| compound | space group | case | method | remark | result |
|---|---|---|---|---|---|
| the gas-phase dissociative electron attachment e⁻ + TiH2F2 → TiH2F + F⁻ | - | - | ωB97M-V//ωB97X-D3(BJ) | not checked against measurements; an electronic state is unsure | thermochemical threshold energy at 0 K 2.64 eV |
| reaction TiNI* + H* → TiN* + HI* on N/Ti-terminated TiN(100) | - | - | harmonic transition-state theory on optB88-vdW//rev-vdW-DF2 | the same calculation in rev-vdW-DF2 missed its lab check on barriers; no saddle, and the path may rise further | log10 of the forward rate constant in s⁻¹ (200 °C, per site at unit coverages) -11.0; log10 of the forward rate constant in s⁻¹ (300 °C, per site at unit coverages) -6.6; log10 of the forward rate constant in s⁻¹ (400 °C, per site at unit coverages) -3.5; log10 of the backward rate constant in s⁻¹ (300 °C, per site at unit coverages) 13.1 |
| gas-phase dissociative electron attachment e⁻ + Nb(NtBu)H → NbH + NtBu⁻ | - | - | ωB97M-V//ωB97X-D3(BJ) | not checked against measurements; unsure, as CCSD(T) disagrees | thermochemical threshold energy at 0 K 4.99 eV |
| a-In-Zn-O (cation ratio In:Zn = 1:1) | - | Zn atom (with a share of the trapped electrons; neighbours O at 1.93, 1.95 and 2.02 Å; nearest metal In at 2.64 Å; 2.88 Å from the defect) at interstitial H (charge -1; as a hydroxyl; nearest metals Zn at 2.4 Å, Zn at 2.6 Å, Zn at 2.7 Å, Zn at 2.7 Å and Zn at 2.9 Å) | HSE06 ΔSCF on r2SCAN geometries | not checked against measurements; a learned potential made the glass; it may ionize in a larger cell; metals trap two of the electrons, and in HSE06 such forms are almost never as stable as charge +1; includes a lasting rearrangement of the glass; without the cell's charged background, about 0.2 eV higher per unit of positive charge | core-level Zn 2p binding-energy shift (relative to its element's mean in the defect-free film) -0.42 eV |
| (Mg, Hf) co-doped layered hexagonal GaN with 12.5% Mg and 12.5% Hf on the cation sites, layers held flat | - | 0 GPa, Ga36Mg6Hf6N48 quasirandom supercell, single configuration | PBEsol | not checked against measurements | energy relative to the wurtzite phase 259.7 meV per formula unit |
| CHNH2 dissociation into NH2 and CH on the Si-terminated (011) surface of IrSi (lattice axes b < a < c) | - | - | RPBE//rev-vdW-DF2 | not checked against measurements | reaction energy (each species adsorbed separately) 0.00 eV |
| β-Si3N4 | P63/m | Os on Si's site, charge 0, atom: Si with 4 N at 1.71 to 1.78 Å, 3.6 Å from the defect | HSE06 ΔSCF on r2SCAN geometries | such values missed their lab check; the frozen core may make Si's shifts 10 to 20% too large | core-level Si 2p binding-energy shift (relative to the perfect crystal) 0.23 eV |
| amorphous In-Ga-Zn-O (In:Ga:Zn = 10:1:1) | - | In atom (bonded to 6 O; to 5 O without the defect; 3.35 Å from the defect) at an O vacancy holding one H (charge +1; as H on metal; the missing O was bonded to 3 In; nearest metals In at 1.9 Å, In at 2.2 Å, In at 2.8 Å, In at 3.3 Å and In at 3.6 Å) | r2SCAN | such values missed their lab check, which had only other elements; a learned potential made the glass | quadrupole coupling C_Q of ¹¹⁵In 138 MHz; field-gradient asymmetry η 0.82 |
| near-interfacial V_O defect containing 2 added H atoms, a-Al2O3 on a-InGa3Zn2O8 | - | d_int = 0.8 Å (in a-InGa3Zn2O8, from interface #2) | HISS | one site in one model; a lower structure may be missing; the passivant doesn't stay bonded at the defect; not checked against measurements | binding energy (positive if bound) relative to 2 free H atoms (Fermi level at the VBM of amorphous InGa3Zn2O8) 12.14 eV; binding energy (positive if bound) relative to 2 free H atoms (Fermi level at mid-gap of amorphous InGa3Zn2O8) 8.33 eV |
| amorphous InGaZnO4 of low density (4.75 g/cm³) | - | metal with a share of the trapped electrons at interstitial H (charge -1; with two electrons trapped on metals) | HSE06 on r2SCAN geometries | such values missed their lab check; a learned potential made the glass; some sites may ionize in a larger cell; most sites include a lasting rearrangement of the glass; most sites are probably less stable than at charge +1 | size of the quadrupole coupling C_Q of ⁷¹Ga (mean over 5 sites where that is Ga) 22.0 MHz; size of the quadrupole coupling C_Q of ⁷¹Ga (lowest of 5 sites where that is Ga) 18.4 MHz; size of the quadrupole coupling C_Q of ⁷¹Ga (highest of 5 sites where that is Ga) 25.8 MHz; scatter (1σ) of the size of the quadrupole coupling C_Q of ⁷¹Ga (over 5 sites where that is Ga) 3.2 MHz |
| rutile TiO2 with 2 Y for Ti and 1 O vacancy in 8 formula units | - | lowest arrangement found, (110) film clamped to the lattice of IrO2, space group Cm | r2SCAN+rVV10 | not checked against measurements; the rutile cell is partly reconstructed; for one orientation of the dopants | mean bond length of Ti 1.906 Å; shortest bond of Ti 1.766 Å; effective coordination number of Ti 5; largest displacement of Ti from its ideal site 0.59 Å; mean bond length of Y 2.266 Å; shortest bond of Y 2.200 Å |
| amorphous In-Ga-Zn oxide (In:Ga:Zn = 4:2:3) | - | Zn atom (bonded to 4 O; to 5 O without the defect; 2.75 Å from the defect) at interstitial H (charge +1; as a hydroxyl; nearest metals Zn at 2.3 Å, Zn at 2.4 Å, Zn at 2.8 Å, In at 2.9 Å and Zn at 2.9 Å) | r2SCAN | not checked against measurements; a learned potential made the glass; without the cell's charged background, about 0.2 eV higher per unit of positive charge; with the core hole its sign may differ | initial-state Zn 1s binding-energy shift (relative to its element's mean in the defect-free film) 0.19 eV; initial-state Zn 1s binding-energy shift (relative to the same atom without the defect) 0.33 eV |